First-principles data

## low-density a-InGaZnO4 (ρ = 4.75 g/cm³), O atom (bonded to 1 In, 1 Ga and 1 Zn at 1.86 to 2.13 Å), non-defective cell, melt-quench realization 5
r²SCAN with semicore states results
remark: such values missed their lab check; a learned potential made the glass
NQCC C_Q for ¹⁷O: 5.24 MHz

## In-Ga-Zn oxide (amorphous, 2:1:1 metal atomic ratio), O atom (bonded to 2 In and 1 Ga; 3.49 Å from the defect) at an O vacancy holding one H (charge -1; as H on metal; the missing O was bonded to 2 In and 2 Zn; nearest metals Zn at 1.5 Å, Zn at 2.1 Å, In at 2.5 Å, In at 2.5 Å and In at 2.9 Å)
HSE06 on r²SCAN geometries results
remark: such values missed their lab check; a learned potential made the glass; it may ionize in a larger cell; metals trap two of the electrons, and in HSE06 such forms are almost never as stable as charge +1; includes a lasting rearrangement of the glass
NQCC C_Q for ¹⁷O: 5.08 MHz

## amorphous In-Ga-Zn oxide (In:Ga:Zn = 4:2:3), O atom (bonded to 1 In, 1 Ga and 1 Zn; 3.55 Å from the defect) at an O vacancy holding two H (charge +2; as one H on metal and a hydroxyl; the missing O was bonded to 1 In, 1 Ga and 2 Zn; nearest metals Ga at 1.8 Å, Zn at 2.1 Å, In at 2.5 Å, Zn at 2.9 Å and Zn at 3.5 Å)
HSE06 on r²SCAN geometries results
remark: such values missed their lab check; a learned potential made the glass; the sign means little, as η is near 1
NQCC C_Q for ¹⁷O: 3.11 MHz

## In-Ga-Zn oxide (amorphous, 5:1:6 metal atomic ratio), O atom (bonded to 2 In and 1 Zn; to 2 In and 2 Zn without the defect; 2.22 Å from the defect) at an O vacancy (charge +2; the missing O was bonded to 4 In; nearest metals In at 1.8 Å, In at 2.2 Å, In at 2.2 Å, In at 2.8 Å and In at 3.6 Å)
r2SCAN meta-GGA results
remark: such values missed their lab check; a learned potential made the glass; includes a lasting rearrangement of the glass
NQCC C_Q for ¹⁷O: 4.84 MHz
EFG tensor asymmetry: 0.40

## amorphous In-Ga-Zn oxide (In:Ga:Zn = 2:2:1), O atom (bonded to 3 In at 2.02 to 2.10 Å), defect-free, quenched sample 4
LAK on r²SCAN geometries results
remark: such values missed their lab check; a learned potential made the glass
NQCC C_Q for ¹⁷O: 3.88 MHz

## amorphous In-Ga-Zn oxide (In:Ga:Zn = 4:1:1), O atom (bonded to 2 In and 1 Ga; 2.91 Å from the defect) at an O vacancy (charge 0; the missing O was bonded to 4 In; nearest metals In at 1.6 Å, In at 2.0 Å, In at 2.2 Å, In at 2.6 Å and Ga at 3.7 Å)
HSE06 on r²SCAN geometries results
remark: such values missed their lab check; a learned potential made the glass; it may ionize in a larger cell
NQCC C_Q for ¹⁷O: 5.37 MHz

## In-Ga-Zn oxide (amorphous, 10:1:1 metal atomic ratio), O atom (neighbours In at 2.08 Å (which has 6 O), In at 2.18 Å (6 O), In at 2.26 Å (6 O), In at 2.63 Å (5 O); 2.6 Å from the defect) at an O vacancy (charge 0; the missing O was bonded to 2 In and 1 Zn; nearest metals In at 1.7 Å, In at 1.9 Å, Zn at 2.1 Å, In at 3.4 Å and In at 3.5 Å)
HSE06 on r²SCAN geometries results
remark: such values missed their lab check; a learned potential made the glass; it may ionize in a larger cell
NQCC C_Q for ¹⁷O: 1.13 MHz
EFG tensor asymmetry: 0.38

## In-Ga-Zn oxide (amorphous, 2:1:3 metal atomic ratio), O atom (bonded to 1 In, 1 Ga and 2 Zn; 3.34 Å from the defect) at an O vacancy holding two H (charge +2; as one H on metal and a hydroxyl; the missing O was bonded to 1 In and 3 Zn; nearest metals Zn at 1.7 Å, Zn at 2.2 Å, Zn at 2.2 Å, In at 2.5 Å and Zn at 3.0 Å)
HSE06 on r²SCAN geometries results
remark: such values missed their lab check; a learned potential made the glass
NQCC C_Q for ¹⁷O: 4.29 MHz

## amorphous In-Ga-Zn oxide (In:Ga:Zn = 2:1:2), O atom (bonded to 3 In and 1 Ga; 3.66 Å from the defect) at an O vacancy holding two H (charge +2; as one H on metal and a hydroxyl; the missing O was bonded to 2 In, 1 Ga and 1 Zn; nearest metals Zn at 1.9 Å, In at 2.2 Å, Ga at 2.4 Å, In at 2.6 Å and Zn at 3.2 Å)
HSE06 on r²SCAN geometries results
remark: such values missed their lab check; a learned potential made the glass
NQCC C_Q for ¹⁷O: 2.51 MHz

## amorphous indium zinc oxide with an atomic In:Zn ratio of 1:3, O atom (bonded to 2 In and 2 Zn at 1.97 to 2.17 Å), non-defective cell, melt-quench realization 1
r²SCAN with semicore states results
remark: such values missed their lab check; a learned potential made the glass
NQCC C_Q for ¹⁷O: -1.39 MHz

## In-Ga-Zn oxide (amorphous, 5:1:3 metal atomic ratio), O atom (bonded to 1 In, 1 Ga and 1 Zn; 3.21 Å from the defect) at an O vacancy holding two H (charge +2; as one H on metal and a hydroxyl; the missing O was bonded to 3 In and 1 Ga; nearest metals Ga at 1.8 Å, In at 2.3 Å, In at 2.3 Å, In at 2.3 Å and In at 3.5 Å)
LAK on r²SCAN geometries results
remark: such values missed their lab check; a learned potential made the glass
NQCC C_Q for ¹⁷O: 4.60 MHz

## In-Ga-Zn oxide (amorphous, 3:1:1 metal atomic ratio), O atom (bonded to 2 In and 1 Zn; 2.73 Å from the defect) at an O vacancy holding one H (charge +1; as H on metal; the missing O was bonded to 2 In and 2 Zn; nearest metals Zn at 2.0 Å, In at 2.1 Å, In at 2.4 Å, Zn at 2.6 Å and Zn at 3.1 Å)
HSE06 on r²SCAN geometries results
remark: such values missed their lab check; a learned potential made the glass
NQCC C_Q for ¹⁷O: -3.18 MHz

## amorphous indium gallium oxide with an atomic In:Ga ratio of 1:5, O atom (bonded to 3 Ga; 2.73 Å from the defect) at interstitial H (charge +1; as a hydroxyl; nearest metals Ga at 2.3 Å, Ga at 2.6 Å, Ga at 2.6 Å, Ga at 2.7 Å and Ga at 2.9 Å)
r2SCAN meta-GGA results
remark: such values missed their lab check; a learned potential made the glass
NQCC C_Q for ¹⁷O: 5.68 MHz
EFG tensor asymmetry: 0.28

## In-Ga-Zn oxide (amorphous, 1:3:2 metal atomic ratio), O atom (bonded to 2 Ga and 1 Zn; 3.67 Å from the defect) at an O vacancy holding one H (charge +1; as H on metal; the missing O was bonded to 3 Ga and 1 Zn; nearest metals Ga at 1.8 Å, Ga at 2.2 Å, Ga at 2.3 Å, Zn at 2.3 Å and Ga at 2.9 Å)
LAK on r²SCAN geometries results
remark: such values missed their lab check; a learned potential made the glass
NQCC C_Q for ¹⁷O: 5.20 MHz

## amorphous In-Ga oxide (In:Ga = 1:1), O atom (bonded to 1 In and 2 Ga; 3.48 Å from the defect) at an O vacancy (charge 0; the missing O was bonded to 1 In and 2 Ga; nearest metals Ga at 1.7 Å, Ga at 1.7 Å, In at 2.5 Å, In at 2.9 Å and Ga at 3.2 Å)
HSE06 on r²SCAN geometries results
remark: such values missed their lab check; a learned potential made the glass
NQCC C_Q for ¹⁷O: 4.05 MHz

## amorphous form of In2O3, O atom (bonded to 4 In; 3.80 Å from the defect) at interstitial H (charge +1; as a hydroxyl; nearest metals In at 2.6 Å, In at 2.8 Å, In at 2.9 Å, In at 3.2 Å and In at 3.3 Å)
LAK on r²SCAN geometries results
remark: such values missed their lab check; a learned potential made the glass
NQCC C_Q for ¹⁷O: -3.14 MHz

## amorphous indium zinc oxide with an atomic In:Zn ratio of 2:1, O atom (bonded to 2 In and 2 Zn at 1.94 to 2.14 Å), non-defective cell, melt-quench realization 1
r2SCAN meta-GGA results
remark: such values missed their lab check; a learned potential made the glass; the sign means little, as η is near 1
NQCC C_Q for ¹⁷O: 2.33 MHz
EFG tensor asymmetry: 0.98

## amorphous In-Ga-Zn oxide (In:Ga:Zn = 1:1:2), O atom (bonded to 1 Ga and 3 Zn; 2.99 Å from the defect) at an O vacancy (charge 0; the missing O was bonded to 1 In, 1 Ga and 2 Zn; nearest metals Zn at 1.6 Å, In at 1.9 Å, Zn at 2.3 Å, Ga at 2.5 Å and Zn at 3.2 Å)
HSE06 on r²SCAN geometries results
remark: such values missed their lab check; a learned potential made the glass; it may ionize in a larger cell; includes a lasting rearrangement of the glass
NQCC C_Q for ¹⁷O: -2.53 MHz

## amorphous In-Ga-Zn oxide (In:Ga:Zn = 1:3:6), O atom (of a hydroxyl; neighbours Zn at 2.03 Å (which has 4 O), Zn at 2.11 Å (5 O), In at 2.28 Å (5 O); H at 1.002 Å; 1.0 Å from the defect) at interstitial H (charge +1; as a hydroxyl; nearest metals Zn at 2.4 Å, Zn at 2.5 Å, Zn at 2.7 Å, Ga at 2.9 Å and In at 2.9 Å)
HSE06 on r²SCAN geometries results
remark: such values missed their lab check; a learned potential made the glass
NQCC C_Q for ¹⁷O: -3.84 MHz
EFG tensor asymmetry: 0.28

## amorphous Ga-Zn oxide (Ga:Zn = 1:1), O atom (bonded to 2 Ga and 1 Zn; 3.28 Å from the defect) at an O vacancy holding one H (charge -1; as H on metal; the missing O was bonded to 3 Ga; nearest metals Ga at 1.8 Å, Ga at 1.9 Å, Ga at 2.3 Å, Zn at 3.1 Å and Zn at 3.2 Å)
LAK on r²SCAN geometries results
remark: such values missed their lab check; a learned potential made the glass; metals trap two of the electrons, and in HSE06 such forms are almost never as stable as charge +1
NQCC C_Q for ¹⁷O: 4.37 MHz

## In-Ga-Zn oxide (amorphous, 1:1:4 metal atomic ratio), O atom (neighbours Zn at 2.01 Å (which has 4 O), Zn at 2.02 Å (4 O), Zn at 2.05 Å (4 O), Zn at 2.07 Å (4 O); 1.93 Å from the defect) at an O vacancy (charge +2; the missing O was bonded to 4 Zn; nearest metals Zn at 2.0 Å, Zn at 2.1 Å, Zn at 2.2 Å, Zn at 2.8 Å and Zn at 3.3 Å)
HSE06 on r²SCAN geometries results
remark: such values missed their lab check; a learned potential made the glass
NQCC C_Q for ¹⁷O: 1.21 MHz
EFG tensor asymmetry: 0.62

## amorphous gallium zinc oxide with an atomic Ga:Zn ratio of 1:2, O atom (bonded to 4 Zn; 3.59 Å from the defect) at interstitial H (charge +1; as a hydroxyl; nearest metals Zn at 2.5 Å, Zn at 2.5 Å, Zn at 2.7 Å, Zn at 2.9 Å and Zn at 3.2 Å)
r2SCAN meta-GGA results
remark: such values missed their lab check; a learned potential made the glass; includes a lasting rearrangement of the glass; the sign means little, as η is near 1
NQCC C_Q for ¹⁷O: -1.60 MHz
EFG tensor asymmetry: 0.96

## In-Ga-Zn oxide (amorphous, 1:4:1 metal atomic ratio), O atom (bonded to 2 In and 1 Ga; 3.88 Å from the defect) at interstitial H (charge -1; as a hydroxyl; nearest metals Ga at 2.4 Å, Ga at 2.4 Å, Ga at 2.5 Å, In at 2.7 Å and In at 2.9 Å)
r2SCAN meta-GGA results
remark: such values missed their lab check; a learned potential made the glass; metals trap two of the electrons, and in HSE06 such forms are almost never as stable as charge +1; includes a lasting rearrangement of the glass; the sign means little, as η is near 1
NQCC C_Q for ¹⁷O: -5.24 MHz
EFG tensor asymmetry: 0.90

## amorphous gallium zinc oxide with an atomic Ga:Zn ratio of 2:1, O atom (bonded to 2 Ga and 2 Zn at 1.90 to 2.09 Å), non-defective cell, melt-quench realization 1
LAK on r²SCAN geometries results
remark: such values missed their lab check; a learned potential made the glass
NQCC C_Q for ¹⁷O: 2.88 MHz